At the r2SCAN level, Ga1 Mg1 N3 Ti1 (Cc) shows a static k value of 11.8. According to r2SCAN+rVV10, Ba2PdO3 (Immm) has a theoretical smallest direct gap of 0.82 eV. According to r2SCAN, Na1 S1 Tl1 (Pnma) has a magnetic moment of 0.00 μB per atom. According to AMSET (on HSE06's bands), Sb1 Se2 (C2/m) has an electron drift mobility in the photodiode of 66.4 cm²/(V s) and a μp in the photodiode of 88.2 cm²/(V s). According to DD-RSH-CAM with spin-orbit coupling, As1 Cu1 K1 Na1 Se4 (I-4) has a theoretical band gap of 2.24 eV. At the HSE06 level, InGa5N6 (P31m) shows a ΔEf of -0.44 eV per atom. At the r2SCAN+D4 level, CuBS (R3m) shows a ΔEf of 0.08 eV per atom. According to r2SCAN+rVV10, Ge1 Sb1 Te1 (P-3m1) has a theoretical density of 6.19 g/cc, an energy relative to competing phases of 55 meV atom⁻¹, a cohesive energy of the solid of 3.14 eV per atom and a DOS(EF) of 0.15 per eV per atom. According to isotropic Eliashberg theory in r2SCAN, Mg2 N2 Zr1 (P-3m1) has an isotropic Eliashberg Tc (r2SCAN, SOC-corrected where applicable) of 0.1 K. According to r2SCAN, Al4 O9 Rh2 (C2/m) has a BTE-calculated LTC along the a axis at 300 K using r2SCAN of 16.30 W m-1 K-1, a component of the lattice thermal conductivity tensor along b at 300 K (DFT-r2SCAN, BTE) of 43.47 W m-1 K-1, a κph ∥ c (300 K, BTE, r2SCAN) of 14.90 W m-1 K-1, a phonon mean free path at 50% cumulative lattice thermal conductivity at 300 K (BTE, r2SCAN) of 55.2 nm, an isotopically pure average lattice thermal conductivity at 300 K (r2SCAN, BTE) of 25.22 W m-1 K-1 and a four-phonon scattering fraction for heat-carrying modes at 300 K from the Boltzmann transport equation with r2SCAN of 5.8 %. At the r2SCAN level, Al1 Li1 O2 (Ia-3d) shows a bulk modulus B of 96 GPa. At the r2SCAN level, Bi2 Nb2 O12 Sr1 Ti2 (P-4m2) shows a reflectance contrast between polarisations at 633 nm of 2 points, an imaginary part of the interband dielectric function averaged over 800–2500 nm of 4.8, an average 700–1350 nm optical absorption per particle volume for a small spherical nanoparticle in water of 28.5 μm² per μm³ and an average 400–700 nm optical absorption per particle volume for a small spherical nanoparticle in water of 5.8 μm² per μm³.